First-principles data

| formula | symmetry | system | functional | remark | result |
|---|---|---|---|---|---|
| YSc2N3(1 0 0) surface | Cmcm, no. 63 | d_slab = 5.7 Å | r2SCAN+D3(BJ) | - | EA 2.05 eV |
| ordered Si0.5Ge0.25Sn0.25(1 1 0) surface | Fmm2, no. 42 | film thickness: 13.0 Å, termination: H | r2SCAN meta-GGA | - | EA 3.84 eV |
| HfFeIr2Ni2Ga2 | P-4m2, no. 115 | - | PBEsol+DMFT | - | theoretical energy band gap 0.00 eV |
| CaNi4Si6(0 0 1) surface | I-42m, no. 121 | d_slab = 12.6 Å | MS-PBEl | doubtful: it includes the strain energy of another functional's geometry | E_surf 1.01 J/m^2 |
| Nb4CoAs(1 0 1) surface | P4/mcc, no. 124 | d_slab = 7.8 Å | r2SCAN+rVV10 | - | density of states within about 0.2 eV of the Fermi energy 0.844 states/eV per atom |
| Sc3Rh7P4 | C2/m, no. 12 | neutral v_P defect (5-fold site), 28-atom supercell, referenced to the pure elements | r2SCAN meta-GGA | - | E_f 3.47 eV |
| Sr2Pd2Bi3 | - | (100) surface slab, ≈11-Å-thick layer, indices in the ordered crystal's lattice basis | vdW-DF-cx | - | theoretical energy band gap 0.00 eV |
| HfVGa(1 0 0) surface | P4/nmm, no. 129 | d_slab = 5.5 Å | DFT (PBEsol) | - | E_surf 2.49 J/m^2 |
| Ta4V2C3 | P3m1, no. 156 | Mn_Ta defect (site 3 of 4), 1/16 substitution | HISS | doubtful | total spin magnetic moment of the cell 3.484 μ_B |
| Ti2Sn | P6_3/mmc, no. 194 | - | HSE12 | - | density of states within about 0.4 eV of the Fermi energy 0.349 states/eV per atom |
| Mn3Fe4 | C2/m | (110) surface, 7.6 Å film | DFT (PBEsol) | - | work function 4.72 eV |
| YbAl2Ge2 | - | (0001) surface slab, t ≈ 14 Å, outermost Al atoms replaced with Cd | DFT (PBEsol) | doubtful | density of states within about 0.2 eV of the Fermi energy 1.200 states/eV per atom |
| ordered Cd0.25Hg0.25Zn0.5S | I-4, no. 82 | - | DFT (PBEsol) | - | mean atomic volume 22.0 Å^3/atom |
| CdAt2 | P-3m1, no. 164 | - | r2SCAN+D3(BJ) | - | mean atomic volume 38.9 Å^3/atom |
| NdOs4P12 | Im-3, no. 204 | Ru_Os defect, 1/8 substitution | HSE12 | - | density of states within about 0.4 eV of the Fermi energy 0.211 states/eV per atom; spin polarization near the Fermi level -4.20 %; total spin magnetic moment of the cell 6.618 μ_B; largest local magnetic moment (spin contribution) 3.049 μ_B |
| V2W | Fd-3m, no. 227 | Mo_V defect, 1/16 substitution | DFT (PBEsol) | - | density of states within about 0.4 eV of the Fermi energy 0.773 states/eV per atom |